a-InGaZnO4 obtained at a quenching rate of 3 K ps⁻¹, O atom (bonded to 2 In and 1 Ga at 1.82 to 2.16 Å) (the lower in coupling of 2 such), sample 2, generated by quenching, no defect introduced
functional: r2SCAN
remark: such values missed their lab check; a learned potential made the glass
electric quadrupole coupling constant C_Q of the O-17 nucleus: 4.29 MHz
asymmetry ηQ of the quadrupole coupling tensor: 0.18